compound & space group & functional & computed QP gap E$_g$ (G₀W₀, no e–h interaction) [eV] \\
\hline
Ba$_2$Si(BF$_4$)$_2$F$_6$ & R3, no. 146 & G₀W₀@r²SCAN, before the exciton & 12.67 \\
Ba$_2$PdTeO$_6$ & I4/m, no. 87 & G₀W₀@r²SCAN, before the exciton & 2.05 \\
SrCdSb$_2$O$_7$ & Imma, no. 74 & G₀W₀@r²SCAN, before the exciton & 3.93 \\
rutile GeO2 & P42/mnm & G₀W₀@r²SCAN, before the exciton & 4.40 \\
Si$_2$O$_3$F$_2$ & P321, no. 150 & G₀W₀@r²SCAN, before the exciton & 10.82 \\
LiSiBO$_4$ & I$\bar{4}$, no. 82 & G₀W₀@r²SCAN, before the exciton & 10.29 \\
potassium niobium oxide KNbO$_2$ & P6$_3$/mmc, no. 194 & G₀W₀@r²SCAN, before the exciton & 1.97 \\
orthorhombic LaInO3 & Pnma & G₀W₀@r²SCAN, before the exciton & 4.73 \\